Simulation summary

r²SCAN on HSE06 geometries predicts that a H_i-Ta_Hf pair in monoclinic HfO2 (P2_1/c, no. 14) (q = +1, S = 1/2, approximately C1 symmetry) (remark: this charge is never the stable one) has a combined contribution of all hydrogen atoms to the net spin magnetisation of 0.02 electrons, a combined contribution of all hafnium atoms to the net spin magnetisation of 0.08 electrons, a combined contribution of all oxygen atoms to the net spin magnetisation of 0.25 electrons and a combined contribution of all tantalum atoms to the net spin magnetisation of 0.65 electrons.
hybrid DFT (HSE06) predicts that a H_i-Ti_Mg pair in magnesium oxide MgO (0 charge state, S = 1/2, symmetry close to Cs) has a combined contribution of all hydrogen atoms to the net spin magnetisation of 0.01 electrons, a combined contribution of all magnesium atoms to the net spin magnetisation of 0.01 electrons, a combined contribution of all oxygen atoms to the net spin magnetisation of 0.08 electrons and a combined contribution of all titanium atoms to the net spin magnetisation of 0.89 electrons.